DFT results

AlFe2W(110) slab [P4/mmm, No. 123], 4.0 Å thick by DFT (r2SCAN) → net magnetic moment μ 1.13 Bohr magnetons per atom
LiN2U(001) slab [I4_1/amd, No. 141], 11.0 Å thick by PBEsol+SOC (remark: doubtful) → net magnetic moment μ 0.14 Bohr magnetons per atom
Heusler Co2GaTa by WC → net magnetic moment μ 0.49 Bohr magnetons per atom
MnRhTe [F-43m], (110) surface, 6.4 Å film by DFT (r2SCAN) → net magnetic moment μ 1.35 Bohr magnetons per atom
MnNi2O9Sr3 [P-3m1, No. 164] by hybrid DFT (HSE06) → net magnetic moment μ 0.20 Bohr magnetons per atom
Ni7Zn3 [C2/m, No. 12] by DFT (r2SCAN) → net magnetic moment μ 0.25 Bohr magnetons per atom
K2NiO2 [I4/mmm] by DFT (PBEsol) → net magnetic moment μ 0.40 Bohr magnetons per atom
VFeNiZn3 [I4/mmm] by DFT (PBEsol) (remark: doubtful) → net magnetic moment μ 0.44 Bohr magnetons per atom
ErLiS2 [R-3m, No. 166] by DFT (PBEsol) (remark: doubtful: the run may have ended in a false, metastable or unconverged electronic or spin state) → net magnetic moment μ 0.75 Bohr magnetons per atom
NiO4Ta(110) slab [I4_1md, No. 109], 11.6 Å thick by hybrid DFT (HSE06) → net magnetic moment μ 0.17 Bohr magnetons per atom
CuO8P2Zn2(001) slab [P-1, No. 2], 6.1 Å thick by vdW-DF-C09 → net magnetic moment μ 0.08 Bohr magnetons per atom
CmPd3(111) slab [Pm-3m, No. 221], 7.1 Å thick by hybrid DFT (HSE06) (remark: not the ground state) → net magnetic moment μ 1.80 Bohr magnetons per atom
CoNi4Pd3(100) slab [I4/mmm, No. 139], 5.5 Å thick by hybrid DFT (HSE06) (remark: doubtful: the cells may be in different spin or electronic states, so their differences needn't come from the stated change) → net magnetic moment μ 0.86 Bohr magnetons per atom
EuRh2Ge2 [I4/mmm], (100) surface, 8.2 Å film by hybrid DFT (HSE06) → net magnetic moment μ 1.41 Bohr magnetons per atom
Hf2S4Se2V [C2/m, No. 12], two-dimensional crystal, 2-layer slab by HSEsol → net magnetic moment μ 0.11 Bohr magnetons per atom
CCo4Fe2Ge2, (101)-oriented film, ~12 Å slab cut parallel to {111} of the cubic parent structure, with Ir occupying the outermost Co sites by DFT (PBEsol) → net magnetic moment μ 0.33 Bohr magnetons per atom
SrFeB [P4/nmm], (100) surface, 7.4 Å film by DFT (r2SCAN) → net magnetic moment μ 0.43 Bohr magnetons per atom
Fe3Co2Ni7 [C2] by DFT (PBEsol) → net magnetic moment μ 1.29 Bohr magnetons per atom
BaF6Mo(11-20) slab [R-3m, No. 166], 11.2 Å thick by DFT (r2SCAN) → net magnetic moment μ 0.25 Bohr magnetons per atom
Al2CoCu2(110) slab [I4mm, No. 107], 4.2 Å thick by DFT (PBEsol) → net magnetic moment μ 0.21 Bohr magnetons per atom
B2 SmTl by LDA+U → net magnetic moment μ 2.94 Bohr magnetons per atom
FeS4V2 [C2/m, No. 12] by DFT (r2SCAN) → net magnetic moment μ 0.64 Bohr magnetons per atom
RhCo [I41/amd], (101) surface, 13.0 Å film by HSE12s → net magnetic moment μ 1.66 Bohr magnetons per atom
Cs4IrS3O [P1] by HSEsol (remark: not the ground state) → net magnetic moment μ 0.33 Bohr magnetons per atom